Computed values

At the r2SCAN+rVV10 level, body-centered cubic Mo(100) on top of orthorhombic IrGe(101) shows a work of separation of 4.33 J/m², a shortest distance across of 2.49 Å and a contact potential of -0.893 eV.

At the r2SCAN+rVV10 level, tetragonal SnO2(100) on top of wolframite-type ZnWO4(010) shows a work of separation of 0.634 J/m², a shortest distance across of 1.96 Å and an interface dipole of 0.977 eV.

At the r2SCAN+rVV10 level, hexagonal ZnO(10-10) on top of orthorhombic AlInN2(010) [wurtzite (10-10)] shows a work of separation of 3.03 J/m², a shortest distance across of 1.98 Å and an interface dipole of 0.316 eV.

According to r2SCAN+rVV10, monoclinic LuNbO4(010) on top of chalcopyrite CaGeN2(110) has a work of separation of 1.23 J/m², a shortest distance across of 2.12 Å and an interface dipole of 0.954 eV.

According to r2SCAN+rVV10, F-43m ZnSe(110) on P42/mnm SnO2(100) has a work of separation of 0.465 J/m², a shortest distance across of 2.03 Å and an interface dipole of -0.465 eV.

At the r2SCAN+rVV10 level, cubic TmAu(111) on top of cubic CoSi2(111) shows a work of separation of 2.62 J/m², a shortest distance across of 2.68 Å and a contact potential of -2.51 eV.

At the r2SCAN+rVV10 level, cubic RbCl(100) on top of hexagonal MoTe2(0001) shows a work of separation of 0.212 J/m², a shortest distance across of 3.74 Å and an interface dipole of -0.294 eV.

At the r2SCAN+rVV10 level, B1 LiF(100) on top of ReO3-type ScF3(110), fit 3 shows a work of separation of 0.568 J/m², a shortest distance across of 1.86 Å and an interface dipole of -3.06 eV.

According to r2SCAN+rVV10, trigonal TiTe2(0001) on top of rhombohedral NaBiO3(0001) (remark: this method failed a lab check: work of separation) has a work of separation of 0.263 J/m².

According to r2SCAN+rVV10, orthorhombic CoB(001) on top of tetragonal WO3(001) (remark: this method failed a lab check: work of separation) has a work of separation of 1.14 J/m².

At the r2SCAN+rVV10 level, hexagonal NbB2(0001) on top of α-Ti3AlC2(0001) shows a work of separation of 7.43 J/m², a shortest distance across of 2.39 Å and a contact potential of 1.64 eV.

At the r2SCAN+rVV10 level, hexagonal TaS2(0001) on top of cubic VH2(110), fit 3 shows a work of separation of 1.93 J/m², a shortest distance across of 2.35 Å and a contact potential of 2.32 eV.

According to r2SCAN+rVV10, P42/nmc ZrO2(100) on C2/c BiO2(100) has a work of separation of 1.24 J/m², a shortest distance across of 2.07 Å and an interface dipole of 0.405 eV.

According to r2SCAN+rVV10, P4/nmm CaHI(001) on I4/mmm CaO2(001) has a work of separation of 0.252 J/m², a shortest distance across of 3.07 Å and an interface dipole of 0.148 eV.

According to r2SCAN+rVV10, the Cu(001)/C-terminated W2C(110) interface has a work of separation of 2.87 J/m², a work of adhesion (at most twice the metal's surface energy) of 2.87 J/m², a contact angle of 65.2 degrees and a spacing of 1.83 Å.

At the r2SCAN+rVV10 level, cubic LiBr(100) on top of α-Li2O(111) shows a work of separation of 0.236 J/m², a shortest distance across of 2.95 Å and an interface dipole of 0.468 eV.

According to r2SCAN+rVV10, cubic Ir(111) on top of NaCl-type NdSb(100) has a work of separation of 2.63 J/m², a shortest distance across of 2.68 Å and a contact potential of 1.66 eV.

At the r2SCAN+rVV10 level, cubic BaO(100) on top of tetragonal TeO2(100) shows a work of separation of 0.909 J/m², a shortest distance across of 1.90 Å and an interface dipole of -1.47 eV.

According to r2SCAN+rVV10, cubic NaF(100) on top of tetragonal HgCdTe2(100) [zincblende (110)], fit 4 has a work of separation of 0.160 J/m², a shortest distance across of 2.41 Å and an interface dipole of -1.29 eV.

At the r2SCAN+rVV10 level, cubic Li2Te(111) on top of hexagonal GaS(0001) shows a work of separation of 0.205 J/m², a shortest distance across of 2.98 Å and an interface dipole of 0.193 eV.

According to r2SCAN+rVV10, cubic LiI(100) on top of cubic Mg3NF3(100) has a work of separation of 0.655 J/m², a shortest distance across of 2.13 Å and an interface dipole of 1.27 eV.

According to r2SCAN+rVV10, Cmcm LaRh(001) on P21/c LaTaO4(100) (remark: this method failed a lab check: work of separation) has a work of separation of 1.57 J/m².

At the r2SCAN+rVV10 level, cubic ScSb(100) on top of 4H SiC(10-10) (remark: this method failed a lab check: work of separation) shows a work of separation of 1.76 J/m².

According to r2SCAN+rVV10, the W(110)/C-terminated W2C(110) interface has a work of separation of 4.45 J/m², a work of adhesion (at most twice the metal's surface energy) of 4.45 J/m², a contact angle of 82.1 degrees and a spacing of 1.45 Å.